Formula, Symmetry, Theory, Birefringence, Refractive index, lab value
Gd2Hf2O7 (gadolinium hafnate), No. 227, "HSE06, on the structure from r²SCAN, of the electrons alone, at long wavelengths", 0.000, 2.014, -
ordered Mg0.75Zn0.25Te, No. 215, "r²SCAN0, of the electrons alone, at long wavelengths", 0.000, 2.272, -
ordered Mg0.5Cd0.5Se, No. 115, "r²SCANh, of the electrons alone, at long wavelengths", 0.012, 2.233, -
ZnTe (zinc telluride), -, "r²SCANh, of the electrons alone, at long wavelengths", 0.000, 2.716, "refractive index = 3.06 (zincblende, single crystal, at 589 nm, 298 K)"